With ωB97X-D3(BJ), we obtain for the gas-phase protolysis AlCl3 + CH3CH(CH3)OH → Al(CH3CH(CH3)O)Cl2 + HCl an Al–O internuclear separation for the new bond in the first-listed product of 1.67 Å, a Mayer bond order of the new Al-O bond in the first product of 1.27, a first product's Hirshfeld charge on aluminum of 0.59 e, a length of the newly formed H–Cl bond in the second product of 1.28 Å and a second-product Mayer bond order for the newly created H–Cl bond of 0.99.
Calculations on an O atom (bonded to 2 In and 2 Ga; 2.80 Å from the defect) at an O vacancy (charge 0; the missing O was bonded to 3 In and 1 Ga; nearest metals In at 1.9 Å, In at 2.0 Å, In at 2.5 Å, Ga at 2.5 Å and Ga at 2.9 Å) in InGaZnO4 in the amorphous state with HSE06 on r2SCAN geometries (remark: such values missed their lab check; a learned potential made the glass; the sign means little, as η is near 1) yield a NQCC C_Q for ¹⁷O of -2.44 MHz.